First-principles data

* SiGe7 in Amm2: rev-vdW-DF2 formation enthalpy 0.0 eV per atom
* SnReS3Se in P3m1: r2SCAN+D3(BJ)-ATM (remark: doubtful: it includes the strain energy of another functional's geometry) formation enthalpy -0.2 eV per atom
* Cd$_2$HgF$_6$ in #12: DFT (PBE) (remark: doubtful: it includes the strain energy of another functional's geometry) formation enthalpy -1.9 eV per atom
* MoReSe$_4$ in #187: DFT (PBE) (remark: doubtful: it includes the strain energy of another functional's geometry) formation enthalpy -0.4 eV per atom
* SiC in #156: PBE+rVV10L formation enthalpy -0.3 eV per atom; vs measured: SiC (3C, F-43m): formation enthalpy = -62.7 kJ/mol, or -0.325 eV/atom (298 K)
* WMoGeSi3 in P4mm: DFT-LDA formation enthalpy -0.4 eV per atom
* CuAlAsI in #160: PBE+D3(BJ) formation enthalpy 0.0 eV per atom
* Pb$_4$S$_3$Te in #166: DFT-LDA (remark: doubtful: it includes the strain energy of another functional's geometry) formation enthalpy -0.5 eV per atom
* CaAlGaSe4 in I-4: DFT (PBEsol) formation enthalpy -1.0 eV per atom
* Pb$_3$SiO in #221: r2SCAN meta-GGA formation enthalpy -0.1 eV per atom
* B$_6$N$_5$Sb in #155: TPSS (remark: doubtful: it includes the strain energy of another functional's geometry) formation enthalpy -0.3 eV per atom
* Ti$_3$Ir$_3$GeSi$_2$ in #189: DFT (PBEsol) formation enthalpy -0.9 eV per atom